DD-r²SCAN predicts that the Ga-N pair (Gaᵢ–N_O) in beta-Ga₂O₃ (space group C2/m) (most stable configuration of each charge state) (remark: not checked against measurements) has a relaxation volume at charge +2, Fermi level at the top of the valence band of 16.4 Å^3, a relaxation volume of the defect with charge +2, electron chemical potential at the CBM of 30.8 Å^3, a strain derivative of the defect formation energy, dE_f/dε, for biaxial tension in the (001) plane, q = +2, EF at the VBM of -228 meV/% and a dE_f/dε (uniaxial stress ∥ [100], tensile ε > 0, q = +2, EF = E_VBM) of -124 meV/%.
HSE06 gives the Sr-F pair (SrLa–FO) in hexagonal La₂O₃ (most stable configuration of each charge state) (remark: the pair may not be bound; not checked against measurements) a relaxation volume at charge -2, Fermi level at the top of the valence band of 7.6 Å^3, a relaxation volume of the defect with charge -2, electron chemical potential at the CBM of 5.9 Å^3, a strain derivative of the defect formation energy, dE_f/dε, for biaxial tension in the (001) plane, q = -2, EF at the VBM of -147 meV/%, a lowest slope of formation energy vs. tensile strain among defect orientations, uniaxial stress along [100], charge -2, Fermi level at the valence band maximum of -26 meV/% and a formation energy change per unit tensile strain under [100] uniaxial stress, highest value over orientations, q = -2, EF at the valence band maximum of -24 meV/%.
r2SCAN gives Fe on In's site in zinc-blende InP (space group F-43m) (in its lowest form at each charge) a relaxation volume ΔV_rel of the 0 charge state of -13.5 Å^3, a biaxial strain coefficient of the formation energy, (001) plane, tensile strain positive, charge state q = 0 of 52 meV/% and a ∂E_form/∂ε for [110] uniaxial loading with free lateral relaxation, tensile strain positive, charge 0 of 26 meV/%.
DD-r²SCAN predicts that the Be-B pair (BeSi–BSi) in 4H-SiC (most stable configuration of each charge state) (remark: not checked against measurements) has a relaxation volume at charge -1, Fermi level at the top of the valence band of -5.5 Å^3, a relaxation volume of the defect with charge -1, electron chemical potential at the CBM of -5.9 Å^3, a strain derivative of the defect formation energy, dE_f/dε, for biaxial tension in the (001) plane, q = -1, EF at the VBM of 196 meV/%, a lowest slope of formation energy vs. tensile strain among defect orientations, uniaxial stress along [100], charge -1, Fermi level at the valence band maximum of 49 meV/% and a formation energy change per unit tensile strain under [100] uniaxial stress, highest value over orientations, q = -1, EF at the valence band maximum of 107 meV/%.
r2SCAN gives interstitial Ar (Arᵢ) diffusion in TiSi₂ (space group Cmcm) (via kick-out of Si by Ar, at the rate-limiting saddle point for 3D diffusion, Ar coordinated by 3 Ti and 4 Si, host Si off-lattice) (remark: rough, from a coarse k-mesh) a relaxation volume ΔV_rel of 32.5 Å^3.
r2SCAN gives Tc substituting for Si (TcSi) in zinc-blende Si₀.₅Ge₀.₅ (chemically ordered alloy, most stable configuration at every charge state) (remark: not checked against measurements) a relaxation volume at charge +1, Fermi level at the top of the valence band of 4.7 Å^3, a relaxation volume of the defect with charge +1, electron chemical potential at the CBM of 1.9 Å^3, a strain derivative of the defect formation energy, dE_f/dε, for biaxial tension in the (001) plane, q = +1, EF at the VBM of -32 meV/% and a dE_f/dε (uniaxial stress ∥ [110], tensile ε > 0, q = +1, EF = E_VBM) of -15 meV/%.
HSE06 gives the H-Y pair (Hᵢ–Y_Hf) in monoclinic HfO₂ (most stable configuration of each charge state) (remark: not checked against measurements) a relaxation volume ΔV_rel of the 0 charge state of 7.0 Å^3, a biaxial strain coefficient of the formation energy, (001) plane, tensile strain positive, charge state q = 0 of -166 meV/% and a ∂E_form/∂ε for [100] uniaxial loading with free lateral relaxation, tensile strain positive, charge 0 of -51 meV/%.
r2SCAN gives the Nb-Ca pair (NbZr–CaZr) in monoclinic ZrO₂ (most stable configuration of each charge state) (remark: not checked against measurements) a relaxation volume at charge -1, Fermi level at the top of the valence band of 4.0 Å^3, a relaxation volume of the defect with charge -1, electron chemical potential at the CBM of 3.9 Å^3, a strain derivative of the defect formation energy, dE_f/dε, for biaxial tension in the (001) plane, q = -1, EF at the VBM of -79 meV/% and a dE_f/dε (uniaxial stress ∥ [100], tensile ε > 0, q = -1, EF = E_VBM) of -56 meV/%.
r2SCAN gives the vacancy-C pair (V_Y–Cᵢ) in YSi (space group Cmcm) (in a hole beside the vacant site) (remark: probably only metastable against splitting into two defects) a relaxation volume in a 192-site supercell of 1.5 Å^3, a minimum interatomic distance between the defect atom and Si of 1.95 Å, a C defect to vacant-site-center distance of 2.16 Å and a Q_Bader(C), defect atom of -2.25 e.
r2SCAN predicts that a zinc–sulfur divacancy (VZn–VS) in zinc-blende ZnS (most stable configuration of each charge state) (remark: not checked against measurements) has a relaxation volume at charge -2, Fermi level at the top of the valence band of -30.9 Å^3, a relaxation volume of the defect with charge -2, electron chemical potential at the CBM of -49.6 Å^3, a strain derivative of the defect formation energy, dE_f/dε, for biaxial tension in the (001) plane, q = -2, EF at the VBM of 122 meV/%, a lowest slope of formation energy vs. tensile strain among defect orientations, uniaxial stress along [110], charge -2, Fermi level at the valence band maximum of 40 meV/% and a formation energy change per unit tensile strain under [110] uniaxial stress, highest value over orientations, q = -2, EF at the valence band maximum of 85 meV/%.
r2SCAN gives the Y-N pair (YGe–NO) in α-quartz GeO₂ (space group P3₁21) (most stable configuration of each charge state) (remark: not checked against measurements) a relaxation volume ΔV_rel of the 0 charge state of 19.9 Å^3.
r2SCAN predicts that a He interstitial defect (Heᵢ) in Mo₃Al (space group Pm-3n) (a further low-energy position, He adjacent to 3 Mo and 1 Al, 1.68 Å off the closest undisplaced Al site) (remark: rough, from a coarse k-mesh) has a relaxation volume ΔV_rel of 6.8 Å^3.
r2SCAN predicts that the Se-Sb pair (SeSi–SbSi) in diamond cubic Si (space group Fd-3m) (most stable configuration of each charge state) has a relaxation volume ΔV_rel of the 0 charge state of 15.3 Å^3, a biaxial strain coefficient of the formation energy, (001) plane, tensile strain positive, charge state q = 0 of -117 meV/%, a rate of change of the formation energy with uniaxial-stress tensile strain along [110], q = 0, lowest value over orientations of -82 meV/% and a maximum ∂E_form/∂ε over orientations, uniaxial tension along [110] with lateral relaxation, charge state 0 of -28 meV/%.
PBEsol gives a Ru interstitial defect (Ruᵢ) in alpha-BeO (lowest-energy structure on the migration pathway) (remark: a rival form or path lies close; not checked against measurements) a relaxation volume at charge +1, Fermi level at the top of the valence band of 22.1 Å^3 and a relaxation volume of the defect with charge +1, electron chemical potential at the CBM of 29.8 Å^3.
r2SCAN predicts that interstitial C in NiSi (space group Pnma) (another low site, C next to 4 Si and 2 Ni, host Ni displaced off the lattice sites, 0.78 Å from the nearest ideal Ni site) (remark: rough, from a coarse k-mesh) has a relaxation volume ΔV_rel of 7.7 Å^3.
DD-r²SCAN gives the vacancy-Be pair (VSb–BeGa) in zinc-blende GaSb (space group F-43m) (most stable configuration of each charge state) (remark: not checked against measurements) a relaxation volume at charge +2, Fermi level at the top of the valence band of 16.2 Å^3, a relaxation volume of the defect with charge +2, electron chemical potential at the CBM of 62.7 Å^3, a strain derivative of the defect formation energy, dE_f/dε, for biaxial tension in the (001) plane, q = +2, EF at the VBM of -64 meV/%, a lowest slope of formation energy vs. tensile strain among defect orientations, uniaxial stress along [110], charge +2, Fermi level at the valence band maximum of -34 meV/% and a formation energy change per unit tensile strain under [110] uniaxial stress, highest value over orientations, q = +2, EF at the valence band maximum of -28 meV/%.
DD-r²SCAN predicts that Cd substituting for Sn (CdSn) in cassiterite (SnO₂) (most stable configuration of each charge state) (remark: not checked against measurements) has a relaxation volume at charge -1, Fermi level at the top of the valence band of 6.2 Å^3 and a relaxation volume of the defect with charge -1, electron chemical potential at the CBM of -2.4 Å^3.
DD-r²SCAN predicts that the O-O pair (OF–OF) in fluorite CaF₂ (most stable configuration of each charge state) (remark: not checked against measurements) has a relaxation volume at charge +1, Fermi level at the top of the valence band of 7.3 Å^3 and a relaxation volume of the defect with charge +1, electron chemical potential at the CBM of 18.7 Å^3.
DD-r²SCAN predicts that the Si-Si pair (SiAs–SiAs) in zinc-blende GaAs (most stable configuration of each charge state) has a relaxation volume at charge -1, Fermi level at the top of the valence band of -1.6 Å^3, a relaxation volume of the defect with charge -1, electron chemical potential at the CBM of -19.8 Å^3, a (dE_f/dε_∥)_min over orientations, (001) biaxial strain, tension positive, q = -1, EF = E_VBM of -9 meV/%, an upper bound over defect orientations of the formation energy change per unit tensile biaxial strain in the (001) plane, charge -1, Fermi level at VBM of 42 meV/%, a lowest slope of formation energy vs. tensile strain among defect orientations, uniaxial stress along [110], charge -1, Fermi level at the valence band maximum of -15 meV/% and a formation energy change per unit tensile strain under [110] uniaxial stress, highest value over orientations, q = -1, EF at the valence band maximum of 56 meV/%.
HSE06 predicts that the Sr-F pair (SrLa–FO) in rhombohedral LaAlO₃ (space group R-3c) (most stable configuration of each charge state) (remark: rough, as the host's stress is far from linear; depends on the cell's size; not checked against measurements) has a relaxation volume ΔV_rel of the 0 charge state of 0.8 Å^3, a biaxial strain coefficient of the formation energy, (001) plane, tensile strain positive, charge state q = 0 of 181 meV/%, a rate of change of the formation energy with uniaxial-stress tensile strain along [100], q = 0, lowest value over orientations of 38 meV/% and a maximum ∂E_form/∂ε over orientations, uniaxial tension along [100] with lateral relaxation, charge state 0 of 43 meV/%.
r2SCAN gives the vacancy-Sc pair (VO–ScMg) in rock-salt MgO (most stable configuration of each charge state) (remark: not checked against measurements) a relaxation volume ΔV_rel of the 0 charge state of 7.7 Å^3.
r2SCAN predicts that the Sn–vacancy pair (VAu–SnAu) in fcc Au (lowest-energy structure on the migration pathway) (remark: a rival form or path lies close; the same calculation in PBEsol missed its lab check) has a relaxation volume ΔV_rel of -3.1 Å^3.
DD-r²SCAN predicts that the vacancy-Si pair (VGa–SiGa) in zinc-blende GaP (space group F-43m) (most stable configuration of each charge state) (remark: not checked against measurements) has a relaxation volume at charge -2, Fermi level at the top of the valence band of -15.9 Å^3, a relaxation volume of the defect with charge -2, electron chemical potential at the CBM of -10.1 Å^3, a (dE_f/dε_∥)_min over orientations, (001) biaxial strain, tension positive, q = -2, EF = E_VBM of 87 meV/%, an upper bound over defect orientations of the formation energy change per unit tensile biaxial strain in the (001) plane, charge -2, Fermi level at VBM of 111 meV/%, a lowest slope of formation energy vs. tensile strain among defect orientations, uniaxial stress along [110], charge -2, Fermi level at the valence band maximum of 37 meV/% and a formation energy change per unit tensile strain under [110] uniaxial stress, highest value over orientations, q = -2, EF at the valence band maximum of 55 meV/%.
r2SCAN gives interstitial Cl (Clᵢ) diffusion in Hf (space group P6₃/mmc) (at the highest-energy saddle point for 3D diffusion, Cl coordinated by 6 Hf) (remark: rough, from a coarse k-mesh) a relaxation volume ΔV_rel of 20.2 Å^3.
r2SCAN gives Ni substituting for Al (NiAl) in zinc-blende AlAs (space group F-43m) (most stable configuration of each charge state) (remark: not checked against measurements) a relaxation volume at charge -1, Fermi level at the top of the valence band of -3.8 Å^3, a relaxation volume of the defect with charge -1, electron chemical potential at the CBM of -0.7 Å^3, a strain derivative of the defect formation energy, dE_f/dε, for biaxial tension in the (001) plane, q = -1, EF at the VBM of 19 meV/%, a lowest slope of formation energy vs. tensile strain among defect orientations, uniaxial stress along [110], charge -1, Fermi level at the valence band maximum of -5 meV/% and a formation energy change per unit tensile strain under [110] uniaxial stress, highest value over orientations, q = -1, EF at the valence band maximum of 24 meV/%.
HSE06 gives the Ga-C pair (GaSi–CSi) in alpha-quartz SiO₂ (space group P3₂21) (most stable configuration of each charge state) (remark: not checked against measurements) a relaxation volume ΔV_rel of the 0 charge state of -0.6 Å^3.
HSE06 predicts that the Y-N pair (YTi–NO) in anatase TiO₂ (space group I4₁/amd) (most stable configuration of each charge state) (remark: not checked against measurements) has a relaxation volume at charge +1, Fermi level at the top of the valence band of 21.6 Å^3 and a relaxation volume of the defect with charge +1, electron chemical potential at the CBM of 21.4 Å^3.
DD-r²SCAN predicts that Al on Zn's site next to interstitial H in ZnTe (space group F-43m) (in its lowest form at each charge) (remark: the pair may not be bound; not checked against measurements) has a relaxation volume at charge +2, Fermi level at the top of the valence band of 27.3 Å^3, a relaxation volume of the defect with charge +2, electron chemical potential at the CBM of 61.1 Å^3, a (dE_f/dε_∥)_min over orientations, (001) biaxial strain, tension positive, q = +2, EF = E_VBM of -88 meV/%, an upper bound over defect orientations of the formation energy change per unit tensile biaxial strain in the (001) plane, charge +2, Fermi level at VBM of -75 meV/%, a lowest slope of formation energy vs. tensile strain among defect orientations, uniaxial stress along [110], charge +2, Fermi level at the valence band maximum of -53 meV/% and a formation energy change per unit tensile strain under [110] uniaxial stress, highest value over orientations, q = +2, EF at the valence band maximum of -33 meV/%.
DD-r²SCAN gives the H-Be pair (Hᵢ–Be_C) in cubic diamond (C) (most stable configuration of each charge state) a relaxation volume at charge -1, Fermi level at the top of the valence band of 5.9 Å^3, a relaxation volume of the defect with charge -1, electron chemical potential at the CBM of 5.0 Å^3, a (dE_f/dε_∥)_min over orientations, (001) biaxial strain, tension positive, q = -1, EF = E_VBM of -330 meV/%, an upper bound over defect orientations of the formation energy change per unit tensile biaxial strain in the (001) plane, charge -1, Fermi level at VBM of -266 meV/%, a lowest slope of formation energy vs. tensile strain among defect orientations, uniaxial stress along [110], charge -1, Fermi level at the valence band maximum of -179 meV/% and a formation energy change per unit tensile strain under [110] uniaxial stress, highest value over orientations, q = -1, EF at the valence band maximum of -100 meV/%.
DD-r²SCAN predicts that the vacancy-Y pair (VN–YAl) in wurtzite AlN (space group P6₃mc) (most stable configuration of each charge state) (remark: not checked against measurements) has a relaxation volume ΔV_rel of the 0 charge state of 9.8 Å^3, a biaxial strain coefficient of the formation energy, (001) plane, tensile strain positive, charge state q = 0 of -196 meV/%, a rate of change of the formation energy with uniaxial-stress tensile strain along [100], q = 0, lowest value over orientations of -94 meV/% and a maximum ∂E_form/∂ε over orientations, uniaxial tension along [100] with lateral relaxation, charge state 0 of -22 meV/%.
r2SCAN gives the vacancy-Si pair (VB–SiB) in zinc-blende BAs (most stable configuration of each charge state) (remark: the spin is unsure; not checked against measurements) a relaxation volume ΔV_rel of the 0 charge state of 11.6 Å^3, a min. slope of formation energy vs. (001) biaxial tensile strain across orientational variants of the defect, charge 0 of -196 meV/%, a largest (most positive or least negative) strain derivative of the formation energy among defect orientations, (001) biaxial tension, q = 0 of -77 meV/%, a rate of change of the formation energy with uniaxial-stress tensile strain along [110], q = 0, lowest value over orientations of -110 meV/% and a maximum ∂E_form/∂ε over orientations, uniaxial tension along [110] with lateral relaxation, charge state 0 of -33 meV/%.
HSE06 gives B on Ge's site next to S on Ge's site in diamond-cubic Ge (space group Fd-3m) (in its lowest form at each charge) a relaxation volume at charge +1, Fermi level at the top of the valence band of -14.0 Å^3, a relaxation volume of the defect with charge +1, electron chemical potential at the CBM of -5.9 Å^3, a strain derivative of the defect formation energy, dE_f/dε, for biaxial tension in the (001) plane, q = +1, EF at the VBM of 82 meV/%, a lowest slope of formation energy vs. tensile strain among defect orientations, uniaxial stress along [110], charge +1, Fermi level at the valence band maximum of 1 meV/% and a formation energy change per unit tensile strain under [110] uniaxial stress, highest value over orientations, q = +1, EF at the valence band maximum of 80 meV/%.